Simulation summary

- InGa2AlP3Sb [Cm]: r2SCAN+D3(BJ) (remark: doubtful: it includes the strain energy of another functional's geometry) energy relative to the composition-weighted average of In3AlP3Sb and Ga3AlP3Sb in their R3m forms 14.62 meV/atom
- ScCd2 [P6/mmm]: DFT-LDA elastic constant C13 46.58 GPa, elastic constant C33 112.6 GPa, elastic constant C44 32.06 GPa, ν_VRH 0.284, polycrystalline P-wave velocity 4.285 km s⁻¹, transverse elastic wave velocity in the polycrystal 2.353 km s⁻¹
- YZn3InO6 [R3m]: r2SCAN meta-GGA low-frequency dielectric constant 14.8
- MgCuP [F-43m]: DFT (PBEsol) E_f -0.38 eV/atom